First-principles data

Within r2SCAN+U, FeBa3Sb2O9 (#12) is found to have a states at the Fermi level per eV per atom of its element (Ba 5d) of 0.003, a states at the Fermi level per eV per atom of its element (Fe 3d) of 0.94, a states at the Fermi level per eV per atom of its element (Sb 5s) of 0.009, a states at the Fermi level per eV per atom of its element (Sb 5p) of 0.004 and a states at the Fermi level per eV per atom of its element (O 2p) of 0.020.

Ti4SnGeN2 (P-6m2) was studied in DFT-r2SCAN, where its states at the Fermi level per eV per atom of its element (Ti 3d) equals 1.05, its states at the Fermi level per eV per atom of its element (Sn 5s) equals 0.045, its states at the Fermi level per eV per atom of its element (Sn 5p) equals 0.18, its states at the Fermi level per eV per atom of its element (Ge 4s) equals 0.030, its states at the Fermi level per eV per atom of its element (Ge 4p) equals 0.23 and its states at the Fermi level per eV per atom of its element (N 2p) equals 0.068.